r2SCAN+rVV10 gives the AlF3(01-12) [R-3c]/Si2N2O(110) [Cmc2_1] interface a work of separation W_sep of 1.44 J/m2, a minimum interfacial distance of 1.74 Å and an interfacial dipole shift of 1.75 eV.
r2SCAN+rVV10 gives the Bi3Se4(0001) [R-3m]/Ta5N6(0001) [P6_3/mcm] interface a work of separation W_sep of 2.10 J/m2, a minimum interfacial distance of 2.59 Å and a Φ(Bi3Se4) − Φ(Ta5N6) of 1.04 eV.
r2SCAN+rVV10 predicts that the RuSb2(110) [Pnnm]/Ca3WO6(010) [P2_1/c] interface has a work of separation W_sep of 0.810 J/m2, a minimum interfacial distance of 2.03 Å and an interfacial dipole shift of 0.551 eV.
r2SCAN+rVV10 gives the Ag(111) [Fm-3m]/Sb2Te(0001) [P-3m1] interface a work of separation W_sep of 1.00 J/m2, a minimum interfacial distance of 2.70 Å and a Φ(Ag) − Φ(Sb2Te) of 0.176 eV.